Calculated properties

When ZrAuGa (space group P6_3/mmc, no. 194) is calculated with DFT-r2SCAN, the Zr-site μ_spin magnitude (incl. SOC) is 0.21 Bohr magnetons. We ran r²SCAN+U on the (01-12) surface of Cr2(SO4)3 (space group R-3) (ending in O over O and O, from the bulk band edges) and found that its conduction band minimum below the vacuum level is 5.45 eV.